Compound; Space group; Functional; Result
Y2MgRh3; P-3m1; r²SCAN; "Re(ε) at 633 nm -7.3; absorptive part ε2 of the complex permittivity for 633 nm light 13"
Ti6N; P-31m, No. 162; r²SCAN; "mean net atomic charge of Ti from Bader analysis 0.33 e; mean net atomic charge of N from Bader analysis -1.95 e"
C9H7N7; Pc, No. 7; r2SCAN+rVV10 shifted to the HSE06 gap; "direct absorption edge (α = 1 μm⁻¹) 4.40 eV; calculated energy difference ΔE (absorption onset minus band gap) 0.11 eV; direct absorption edge (α = 10 μm⁻¹) 4.43 eV; α_direct at λ = 589 nm 0.00 per μm; ideal PCE at 0.5 μm absorber thickness (direct transitions only) 0.0 %"
Y3Ga7Al2; Cmmm; r²SCAN; "free-carrier plasma frequency 4.16 eV; RMS Fermi velocity 6.58 ×10⁵ m/s; product of resistivity and mean free path 20.3 ×10⁻¹⁶ Ω m²; minimum plasma frequency 3.32 eV; largest principal value of ωp 4.68 eV; ρλ product along the best axis 16.8 ×10⁻¹⁶ Ω m²"
NbV3Cr4; P4/mmm, No. 123; r²SCAN; "mean net atomic charge of Nb from Bader analysis 0.19 e; mean net atomic charge of V from Bader analysis 0.47 e; mean net atomic charge of Cr from Bader analysis -0.40 e"
Pd2Cu5Si; Pbam, No. 55; r²SCAN; "Re(ε) at 633 nm -9.8; absorptive part ε2 of the complex permittivity for 633 nm light 13"
NpHI6; C2/m, No. 12; r2SCAN+rVV10; "electron DOS mass mde 6.8 m0; CB effective density of states at 300 K 4.4e+20 cm⁻³; separation between the lowest conduction band and the next one of the same spin 0.14 eV; effective mass of holes 1.1 m0; valence-band density-of-states effective mass 1.6 m0; effective density of states in the valence band at 300 K 5.2e+19 cm⁻³"
Sc2ZrIn; P4/mmm, No. 123; r²SCAN; "Sc magnetic moment 0.46 μB; Zr magnetic moment 0.83 μB; In magnetic moment -0.07 μB"
C14 Laves phase ScRe2; -; r²SCAN; electronic density of states N(EF) with SO coupling 0.64 per eV per atom
La2ZnNiO6; C2/m, No. 12; r2SCAN+U shifted to the HSE06 gap; "refractive index at 589 nm for light polarized at 48° to a 2.96; refractive index at 589 nm for light polarized along b 2.99; refractive index (589 nm, 13° from c) 3.04"
Ca3MgBr2Cl6; C2/m; r2SCAN+rVV10; "mean net atomic charge of Ca from Bader analysis 1.59 e; mean net atomic charge of Mg from Bader analysis 1.75 e; mean net atomic charge of Br from Bader analysis -0.77 e; mean net atomic charge of Cl from Bader analysis -0.83 e"
TlGd(PO4)2; I-4m2, No. 119; r²SCAN; "nearest-neighbour P–O distance 1.54 Å; nearest-neighbour Gd–O distance 2.34 Å; nearest-neighbour Tl–O distance 2.35 Å"